DFT results

formula & symmetry & case & functional & remark & result \\
\hline
(000-1) face of 4H-SiC with one hydrogen atom bonded to every surface carbon atom & - & etch step (*Si)CH3 + *Si-H → *Si-*Si + CH4(g) (CH4 leaving, with a neighbour's H; once the site has reacted with 2 H2), cell area 0.98 nm² & HSE06-D3(BJ)//r2SCAN+rVV10 with a ωB97M-V cluster correction & r2SCAN+rVV10 missed its lab check on desorption; may include the relief of strain in an etched pit; on the hexagonally stacked one of this polytype's two terraces; other bonds change too & reaction energy ΔE with the products at infinite separation -0.60 eV; E$_{des}$ of the gaseous product 0.18 eV \\
an As dangling bond (backed by two Ga) near the interface of Al2O3 on As-terminated GaAs(001) & - & 0.7 Å into the GaAs from interface 1, the upper As-terminated (001) face of GaAs against Al2O3, total charge 0, reaction: As-H + H′2 → As-H′ + HH′ & RPBE & one path at one site in one model; an end point may not be fully relaxed; more than one step, with one saddle converged; not checked against measurements & saddle-point energy measured from the neutral passivated site and a gas-phase H$_2$ molecule at infinite separation 1.53 eV \\
amorphous In-Ga oxide (In:Ga = 1:1) & - & O atom (bonded to 2 In and 2 Ga; 3.71 Å from the defect) at an O vacancy holding one H (charge +1; as H on metal; the missing O was bonded to 3 In and 1 Ga; nearest metals Ga at 1.9 Å, In at 2.3 Å, In at 2.6 Å, In at 2.7 Å and Ga at 3.6 Å) & LAK on r2SCAN geometries & such values missed their lab check; a learned potential made the glass & oxygen-17 quadrupolar coupling C_Q 2.19 MHz \\
hydroxylated (-111) facet of m-HfO$_2$ bearing 2.3 terminal and 2.3 bridging OH groups plus 2.3 adsorbed H$_2$O per nm² & - & C atom (bonded to H, O and 2 C) of intact adsorbed iPrOH, 0.76 nm⁻² coverage & PBEsol ΔSCF on r2SCAN+rVV10 geometries & not checked against measurements & C 1s ΔBE relative to C bonded to H, O and 2 C in gaseous isopropyl alcohol -0.46 eV \\
amorphous InGaZnO$_4$ network & - & reaction Zn-O + NH3 → Zn-NH2 + H-O of one molecule with one Zn-O bond, local environment of one typical 2.01 Å bond: 4 O around the attacked Zn, 2 Zn and 2 In around the departing O, with angles of 107°, 118° and 127° to the bond at the latter & r2SCAN+rVV10 & not checked against measurements; a learned potential made the glass; other bonds change too; the search is unsure in glasses with a metal & ΔE(free molecule + empty glass → pre-reaction complex) 2.27 eV \\
Ru at the Σ7 (321)[-111] symmetric tilt grain boundary in fcc Cu & - & one solute atom per 0.96 nm² & DFT-r2SCAN & only its sign was checked against measurements & Rice-Wang change in work of separation per solute atom, solute at its most stable site on either fracture surface (negative if embrittling) 0.11 eV; ΔW$_{sep}$ per unit area with the solute on its preferred fracture surface, at the most stable site 0.02 J m-2 \\
chlorinated α-Al2O3(0001), with 5.1 terminal Cl and 5.1 bridging OH per nm² & - & recoil ejection of Cl from the surface, single recoil event of 6.463 eV, outermost Cl knocked outward at 0° to the surface normal, 1 Cl-Al bond to the substrate, 1.37 nm² supercell at 0 K & r2SCAN molecular dynamics & - & atomic-sphere magnetic moment of the Cl at t = 8.8 fs 0.00 μB; atomic-sphere magnetic moment of the Cl at t = 19.3 fs 0.00 μB; atomic-sphere magnetic moment of the Cl at t = 31.3 fs 0.00 μB; atomic-sphere magnetic moment of the Cl at t = 47.8 fs 0.34 μB; atomic-sphere magnetic moment of the Cl at t = 67.3 fs 0.44 μB \\
(100)-oriented Ge slab with a 2×1 reconstruction and every dimer atom singly terminated by Cl & - & recoil ejection of Cl from the surface, Cl recoil of 4.607 eV, one trajectory, polar 25° from the outward normal, azimuth random among open directions, Cl outermost with 1 Cl-Ge bond to the surface, 1.28 nm² cell, 0 K & r2SCAN molecular dynamics & - & net potential-energy increase ΔE$_p$ after 12.36 fs 0.84 eV; net potential-energy increase ΔE$_p$ after 27.53 fs 1.95 eV; net potential-energy increase ΔE$_p$ after 46.31 fs 2.77 eV; net potential-energy increase ΔE$_p$ after 73.13 fs 3.31 eV; net potential-energy increase ΔE$_p$ after 108.07 fs 3.47 eV \\
In-Ga-O in the amorphous phase (In:Ga at. ratio 1:5) & - & O atom (bonded to 1 In and 2 Ga; 2.96 Å from the defect) at an O vacancy holding one H (charge +1; as H on metal; the missing O was bonded to 3 Ga; nearest metals Ga at 1.9 Å, Ga at 2.1 Å, Ga at 2.4 Å, Ga at 3.4 Å and Ga at 3.6 Å) & HSE06 on r2SCAN geometries & such values missed their lab check; a learned potential made the glass; includes a lasting rearrangement of the glass & oxygen-17 quadrupolar coupling C_Q 4.38 MHz \\
Y-segregated Mo(110)/TiN(001) coincidence interface & - & 1 solute per 0.84 nm², 12:10 surface unit cell match, twist angle 26.2°, TiN strain -1.9% and -4.1% & RPBE & the same calculation in r2SCAN missed its lab check; an idealized interface, with no sites tried inside the TiN; the fracture surfaces are metastable & Rice-Wang ΔW$_{sep}$ per solute, solute retained on the cleaved TiN surface (< 0 embrittling) 1.94 eV \\
c-Si & - & interstitial titanium, charge 0, spin 1, about C3v symmetry, nucleus: Si with 4 Si at 2.36 Å, 5.96 Å from the atom with the most spin, mean of 3 alike & DFT-HSE06 & the ground state is unsure & Voronoi atomic spin population ρ -0.001 electrons; spin-up minus spin-down s occupation in the atom's PAW sphere -0.001 electrons \\
β-N$_4$Si$_3$ & P6$_3$/m, #176 & pair made of a carbon dopant on a silicon site and an aluminum dopant on a silicon site, net magnetization 0 μB (q = -1), 1 μB (q = -2) & DD-r2SCAN & the pair isn't bound at some charges; such values missed their lab check & vertical photoionization energy for electron emission from charge state -2 3.29 eV; vertical transition energy for radiative hole capture, initial charge state -2 3.66 eV \\